Calculated properties

* amorphous Ge30Sb20Te50: r2SCAN with HSE06's shift (remark: a learned potential made the glass) refractive index at 1550 nm 5.083
* non-crystalline germanium-antimony-tellurium (17 at.% Ge, 48 at.% Sb and 35 at.% Te): r2SCAN with HSE06's shift (remark: a learned potential made the glass) refractive index at 1550 nm 5.834
* amorphous Ge37Sb7S43Se13: r2SCAN with HSE06's shift (remark: a learned potential made the glass) refractive index at 1550 nm 2.843
* non-crystalline indium-antimony-tellurium (18 at.% In, 42 at.% Sb and 40 at.% Te): r2SCAN with HSE06's shift (remark: a learned potential made the glass) refractive index at 1550 nm 5.444
* amorphous Sb26Ge21Te53: r2SCAN with HSE06's shift (remark: a learned potential made the glass) refractive index at 1550 nm 5.024
* non-crystalline germanium-arsenic-selenium (46 at.% Ge, 16 at.% As and 38 at.% Se): r2SCAN with HSE06's shift (remark: a learned potential made the glass) refractive index at 1550 nm 3.897
* non-crystalline germanium-tellurium-selenium (47 at.% Ge, 23 at.% Te and 30 at.% Se): r2SCAN with HSE06's shift (remark: a learned potential made the glass) refractive index at 1550 nm 4.056
* non-crystalline germanium-antimony-selenium (16 at.% Ge, 13 at.% Sb and 71 at.% Se): r2SCAN with HSE06's shift (remark: a learned potential made the glass) refractive index at 1550 nm 2.702
* non-crystalline tin-selenium-sulfur (8 at.% Sn, 51 at.% Se and 41 at.% S): r2SCAN with HSE06's shift (remark: a learned potential made the glass) refractive index at 1550 nm 2.450
* non-crystalline germanium-tellurium-selenium-sulfur (22 at.% Ge, 9 at.% Te, 42 at.% Se and 27 at.% S): r2SCAN with HSE06's shift (remark: a learned potential made the glass) refractive index at 1550 nm 2.428
* non-crystalline tin-germanium-arsenic-tellurium (14 at.% Sn, 32 at.% Ge, 11 at.% As and 43 at.% Te): r2SCAN with HSE06's shift (remark: a learned potential made the glass) refractive index at 1550 nm 4.751
* non-crystalline germanium-antimony-tellurium-selenium (45 at.% Ge, 8 at.% Sb, 19 at.% Te and 28 at.% Se): r2SCAN with HSE06's shift (remark: a learned potential made the glass) refractive index at 1550 nm 4.279
* amorphous As50Se50: r2SCAN with HSE06's shift (remark: a learned potential made the glass) refractive index at 1550 nm 3.058
* non-crystalline GeSbSe2: r2SCAN with HSE06's shift (remark: a learned potential made the glass) refractive index at 1550 nm 3.543
* non-crystalline germanium-tellurium-selenium (48 at.% Ge, 36 at.% Te and 16 at.% Se): r2SCAN with HSE06's shift (remark: a learned potential made the glass) refractive index at 1550 nm 4.410
* amorphous Sb30Ge29Te22S19: r2SCAN with HSE06's shift (remark: a learned potential made the glass) refractive index at 1550 nm 4.467
* non-crystalline indium-tellurium-sulfur (18 at.% In, 52 at.% Te and 30 at.% S): r2SCAN with HSE06's shift (remark: a learned potential made the glass) refractive index at 1550 nm 4.023
* non-crystalline arsenic-antimony-tellurium-selenium (21 at.% As, 45 at.% Sb, 26 at.% Te and 8 at.% Se): r2SCAN with HSE06's shift (remark: a learned potential made the glass) refractive index at 1550 nm 5.380
* non-crystalline tin-germanium-arsenic-tellurium (8 at.% Sn, 41 at.% Ge, 20 at.% As and 31 at.% Te): r2SCAN with HSE06's shift (remark: a learned potential made the glass) refractive index at 1550 nm 5.024
* amorphous Ge43S40Te17: r2SCAN with HSE06's shift (remark: a learned potential made the glass) refractive index at 1550 nm 3.181
* non-crystalline arsenic-antimony-tellurium (24 at.% As, 41 at.% Sb and 35 at.% Te): r2SCAN with HSE06's shift (remark: a learned potential made the glass) refractive index at 1550 nm 5.336
* amorphous Sb56Ge8S36: r2SCAN with HSE06's shift (remark: a learned potential made the glass) refractive index at 1550 nm 4.352
* non-crystalline germanium-tellurium-selenium (43 at.% Ge, 36 at.% Te and 21 at.% Se): r2SCAN with HSE06's shift (remark: a learned potential made the glass) refractive index at 1550 nm 3.996
* non-crystalline germanium-arsenic-selenium (8 at.% Ge, 50 at.% As and 42 at.% Se): r2SCAN with HSE06's shift (remark: a learned potential made the glass) refractive index at 1550 nm 3.035
* non-crystalline arsenic-tellurium (42 at.% As and 58 at.% Te): r2SCAN with HSE06's shift (remark: a learned potential made the glass) refractive index at 1550 nm 4.559
* non-crystalline germanium-tellurium-selenium-sulfur (26 at.% Ge, 38 at.% Te, 18 at.% Se and 18 at.% S): r2SCAN with HSE06's shift (remark: a learned potential made the glass) refractive index at 1550 nm 3.182
* amorphous As12Te88: r2SCAN with HSE06's shift (remark: a learned potential made the glass) refractive index at 1550 nm 4.944
* amorphous As40Te34Se26: r2SCAN with HSE06's shift (remark: a learned potential made the glass) refractive index at 1550 nm 3.478
* amorphous As13Se58S29: r2SCAN with HSE06's shift (remark: a learned potential made the glass) refractive index at 1550 nm 2.466
* non-crystalline arsenic-tellurium-selenium (50 at.% As, 26 at.% Te and 24 at.% Se): r2SCAN with HSE06's shift (remark: a learned potential made the glass) refractive index at 1550 nm 3.635
* non-crystalline germanium-antimony-tellurium-selenium (17 at.% Ge, 30 at.% Sb, 34 at.% Te and 19 at.% Se): r2SCAN with HSE06's shift (remark: a learned potential made the glass) refractive index at 1550 nm 4.613
* amorphous Sn11In7Se76Te6: r2SCAN with HSE06's shift (remark: a learned potential made the glass) refractive index at 1550 nm 2.990